At the optB86b-vdW on r²SCAN geometries level, Li on the Si site in orthorhombic Ni$_2$Si (Pnma) (remark: not checked against measurements) shows a solution energy of Li relative to bulk Li and bulk Si of 0.86 eV. At the r²SCAN level, Mg on the Ta site in tetragonal Ta$_4$N$_5$ (I4/m) (element-rich limits at μ$_i$ = μ$_i$(pure element) or where a vacancy formation energy reaches zero, other compounds neglected) (remark: not checked against measurements) shows a heat of solution of bulk magnesium at the Ta-rich limit of -0.14 eV and a heat of solution of bulk magnesium at the N-rich limit of -2.10 eV.